Calculated properties

## ferroelectric orthorhombic HfO2, tantalum–scandium complex (Ta_{Hf}–Sc_{Hf})
HSE06 results
E_bind (energy cost of separating the pair) for Sc_{Hf} (q = 0) + Ta_{Hf} (q = +1) ⇌ (Sc_{Hf}–Ta_{Hf}) (q = +1): 0.10 eV
E_bind (energy cost of separating the pair) for Sc_{Hf} (q = -1) + Ta_{Hf} (q = +1) ⇌ (Sc_{Hf}–Ta_{Hf}) (q = 0): 0.25 eV
E_bind (energy cost of separating the pair) for Sc_{Hf} (q = -1) + Ta_{Hf} (q = 0) ⇌ (Sc_{Hf}–Ta_{Hf}) (q = -1): 0.08 eV
E_bind (energy cost of separating the pair) for Sc_{Hf} (q = -1) + Ta_{Hf} (q = -1) ⇌ (Sc_{Hf}–Ta_{Hf}) (q = -2): -0.13 eV